Within DFT-PBE, VHf2C3(100) in C2/m (13.5 Å film) (remark: doubtful: the k-mesh, or the interpolation on it, may be too coarse) is found to have a N(E) within ~0.2 eV of EF of 0.277 states/eV per atom.

Al3Ag in C2/m was studied in DFT-PBEsol, where its N(E) within ~0.2 eV of EF equals 0.315 states/eV per atom.